Calculated properties

Cu7Ag (Fm-3m, cubic), (100) face, outermost layer 4 Cu, subsurface Cu3Ag / r2SCAN / work function: 4.50 eV
Ga3AlSb4 (P-43m, cubic), (110) face, outermost layer Ga2Sb2, subsurface GaAlSb2, from the bulk band edges / HSE06 / ionization energy: 4.91 eV
wurtzite GaN, Ti hopping between interstitial positions, doubly positive, unpaired electrons: 2 / HSE06 (remark: If the spin changes on the way, to 0 unpaired electrons, the barrier in r2SCAN could be as low as 1.26 eV; If the spin changes on the way, to 0 unpaired electrons, the barrier in HSE06 could be as low as 1.52 eV) / migration barrier (within the (0 0 1) plane): 2.09 eV
Sc2V3Si4 (P41212, tetragonal), (110) face, outermost layer Sc4VSi4, subsurface 2 Si / r2SCAN / work function: 4.16 eV